V2ZnN in #166 by DFT (PBEsol) (remark: without LO-TO splitting) -> ω_max(Γ) 668 1/cm
BaCa2Br6 in #162 by DFT (PBEsol) (remark: without LO-TO splitting) -> ω_max(Γ) 210 1/cm